{"compound": "rhombohedral NaTi2(AsO4)3", "space_group": "R-3c, no. 167", "method": "r²SCAN with independent particles and HSE06's gap, where absorption reaches 1 per μm", "remark": "0.38 eV above the gap", "threshold energy hν for an absorption coefficient of 1 per micron [eV]": 4.70}
{"compound": "Ba9Nb2O8(PO4)4", "space_group": "P-3m1", "method": "r²SCAN", "net magnetic moment μ [μB per atom]": 0.00}
{"compound": "In4SiO4", "space_group": "I41/a", "method": "G0W0 with spin-orbit coupling", "calculated Eg [eV]": 0.97}
{"compound": "PdSiSe", "space_group": "P213", "method": "DFT-LDA", "density [g cm⁻³]": 6.96}